Computed values

* Sc₃Zr, thin film exposing the (0001) face, ~8 Å thick, outermost Sc replaced by Hf: HSE12s work function φ 4.38 eV
* Ti₄AlSnC₂(112̄0) in P6̄m2, hexagonal, 6.2 Å thin film: HSE12s work function φ 3.53 eV
* TaW(311) in Fd3̄m, cubic, 5.8 Å thin film: DFT-PBEsol work function φ 4.07 eV
* SrLa₄Ag₅, thin film exposing the (110) face, ~8 Å thick: DFT-HSE06 work function φ 2.86 eV
* La₃Zn₂(101) in I4/mmm, tetragonal, 11.0 Å thin film: DFT (LDA) work function φ 3.38 eV
* Co₂Ni₃Cu(0001) in P3̄m1, trigonal, 18.2 Å thin film: r2SCAN+rVV10 work function φ 4.87 eV
* WPt₂Ge₃(110) in Pmc2₁, orthorhombic, 10.1 Å thin film: DFT (LDA) work function φ 4.98 eV
* LiP(010) in P2₁/c, monoclinic, 9.8 Å thin film: DFT-r2SCAN work function φ 4.31 eV
* TiVInC(112̄0) in P6₃mc, hexagonal, 7.6 Å thin film: BEEF-vdW work function φ 3.90 eV
* Ti₂InGa(110) in P4/mmm, tetragonal, 4.1 Å thin film: DFT-PBEsol work function φ 4.17 eV
* ScAgGe(101̄0) in P6̄2m, hexagonal, 7.9 Å thin film: DFT (LDA) work function φ 3.96 eV
* TiCo2P2 in P-3m1, (11-20) surface, 5.4 Å film: DFT-r2SCAN work function φ 4.54 eV
* Ag₃Cu, thin film exposing the (110) face, parent-cubic {100} orientation, thickness of about 8 Å, with replacement of the outermost silver by cadmium: HSE12s (remark: doubtful: the k-mesh, or the interpolation on it, may be too coarse) work function φ 4.04 eV
* Mg₃In₂Ga, thin film exposing the (010) face, film thickness ca. 14 Å, Miller indices {110} in the underlying tetragonal lattice, Al substitution at the outermost Ga positions: DFT-PBEsol work function φ 3.91 eV
* VSn2 in P6222, (0001) surface, 12.1 Å film: DFT (LDA) (remark: doubtful) work function φ 4.42 eV
* ScAlGe(100) in P4/nmm, tetragonal, 3.9 Å thin film: r2SCAN+SOC work function φ 4.00 eV